DFT results

CdZn4Se2Te3 (Cm), Sb substituting for Te (next to 3 Cd and 1 Zn), 1 in 9 | DFT-PBEsol | substitutional energy 1.3 eV